Calculated properties

Compound & Space group & Case & Method & Remark & Change in relaxed cleavage energy per lithium atom (energy of segregation from the crystal to the cleaved surface, negative means embrittlement) [eV] & Relative change in relaxed work of separation with respect to the pure crystal [%] \\
\hline
Cu & #225 & brittle cleavage along a (111) sheet of Li solutes occupying Cu lattice sites, Li areal density 4.52 nm⁻², i.e. 1 per 4 in-plane primitive cells, uncharged cell, interlayer spacing 2.06 Å at the cut & r²SCAN & this method missed its lab check & -0.41 & -9.5 \\
Ru & #194 & brittle cleavage along a (0001) sheet of Li solutes occupying Ru lattice sites, Li areal density 3.95 nm⁻², i.e. 1 per 4 in-plane primitive cells, uncharged cell, interlayer spacing 2.13 Å at the cut & PBEsol on rescaled r2SCAN geometries & the same calculation in r2SCAN missed its lab check & -1.37 & -14.3 \\
Al & Fm-3m & cleavage through a sheet of Li on Al sites in the (111) plane, 3.63 Li per nm² or 1 per 4 primitive cells of the plane, neutral cell, cut between atomic planes 2.30 Å apart & PBEsol on rescaled r2SCAN geometries & the same calculation in r2SCAN missed its lab check & -0.22 & -6.6 \\